| crystal | symmetry | case | theory | remark | result |
|---|---|---|---|---|---|
| corundum-type Mg₄Ta₂O₉ | - | ion: Mn2+ | r²SCAN+U, scaled to measurement | - | Eem(Mn²⁺) from r²SCAN+U 1.87 eV |
| orthorhombic MgNiGa₂ | #63 | - | r²SCAN+rVV10 | - | calculated density 6.13 g cm⁻³; energy relative to competing phases -2 meV atom⁻¹; cohesive energy per atom 3.53 eV/atom; density of states at the Fermi energy 0.34 per eV per atom |
| orthorhombic Mo₂Ru₅Zn₃ | #63 | - | r2SCAN meta-GGA | - | calculated density 10.60 g cm⁻³; energy relative to competing phases 92 meV atom⁻¹; cohesive energy per atom 4.74 eV/atom; density of states at the Fermi energy 0.68 per eV per atom |
| rhombohedral Cr(HF₂)₃ | #148 | - | r²SCAN+U+rVV10 | the magnetic order is undecided | maximum magnetic moment on an individual atom 2.42 Bohr magnetons; saturation magnetisation μ_0M_s 0.33 T; magnetic energy difference ΔE = E_other − EFM (lowest-energy other order) 0.0 meV per magnetic atom |
| trigonal KCuIn₂O₄ | #164 | - | HSEsol | - | theoretical band gap 1.82 eV |
| Zr3O3N2 | Cmc21 | - | r2SCAN meta-GGA | - | compression modulus 193 GPa |
| orthorhombic Sr₂BeAs₂(011) surface | #59 | - | r²SCAN+rVV10 | - | ionization potential (IP) 2.72 eV |
| trigonal Zr₄Tl₂C₃ | #164 | - | r2SCAN meta-GGA | - | average volume per atom 17.1 Å3/atom |
| Ca2CuH5 | Ama2 | - | HSE06 hybrid DFT | - | theoretical band gap 2.88 eV |
| tetragonal Ta₃Pt₂ | #139 | - | r2SCAN meta-GGA | - | total magnetic moment per atom 0.00 Bohr magnetons per atom |
| scheelite-type lanthanum arsenate | - | - | r2SCAN meta-GGA | - | total magnetic moment per atom 0.00 Bohr magnetons per atom |
| TlAsO4 | Cmcm | - | r²SCAN+rVV10 | - | average volume per atom 13.7 Å3/atom |